Computed values

- monoclinic As2Te3, Ga substituting for As (Ga(As)), on the 4i site with 6 Te neighbours at a mean 2.88 Å, in the growth that favours it most, with chemical potentials relative to the elements of -0.98 eV for Ga and 0 eV for As: r2SCAN+rVV10 with HSE06 band edges (remark: the defect may not keep this charge in a larger cell; not checked against measurements) formation energy with Fermi level at valence band top (charge -1) 1.32 eV
- gas-phase reaction Bi(NEtMe)3 → Bi(NEtMe)2 + NEtMe: CCSD(T)//PBE0-D3(BJ) (remark: not checked against measurements) bond dissociation enthalpy at 298 K 198.1 kJ/mol
- Al-doped monoclinic HfO2 (P21/c) with Al on 12.5% of cation sites and charge-compensating vacancies on 3.12% of O sites, clamped to the polar phase's (111) plane at -2% biaxial strain, in its own lowest orientation, one quasi-random Hf28Al4O62 cell: r2SCAN+rVV10 (remark: not checked against measurements) mean static permittivity (at fixed strain) 18.4, static permittivity normal to the film (at fixed strain, with its long axis at about 55° to the film's normal, its twofold axis at about 55° to the film's normal and the normal within its acute angle) 17.9, mean optical permittivity 4.37, lowest principal static permittivity (at fixed strain) 13.9, middle principal static permittivity (at fixed strain) 18.7, highest principal static permittivity (at fixed strain) 22.7
- otherwise bare GaP(001)-(2×4) with surface heterodimers, reaction H2(g) + CH3* → H* + CH4(g) (exchange with a surface group; the molecule's H atom bonds to the surface group's C atom, and the rest of the molecule stays on the surface) at a surface Ga atom, a neighbouring P bears H, 2.36 nm² cell: ωB97M-V//r2SCAN+rVV10 (remark: not checked against measurements) adsorption energy before reaction (negative if bound) -0.08 eV, reaction energy (from the separated reactants to the separated products) -0.41 eV, reaction energy (from the separated reactants to the adsorbed products, before desorption) -0.55 eV, desorption energy of the gaseous product 0.14 eV